WMoC (space group R3m) | GGA-PBE | electronic density of states near the Fermi level (within about 0.2 eV) 0.503 states/eV per atom | Fermi velocity averaged over the Fermi surface 5.658 10⁵ m/s
TaVWSi6 (space group #107), (110) surface, 9.0 Å thin film | BLYP | electronic density of states near the Fermi level (within about 0.2 eV) 0.717 states/eV per atom
LaRhSi3 (space group #107), (100) surface, 8.6 Å thin film | r2SCAN+rVV10 | electronic density of states near the Fermi level (within about 0.2 eV) 0.429 states/eV per atom
VNbO4 (space group #119) | GGA-PBEsol | electronic density of states near the Fermi level (within about 0.2 eV) 0.571 states/eV per atom | spin polarisation of the electronic states near the Fermi level 89.72 % | maximum local spin moment 1.646 μ_B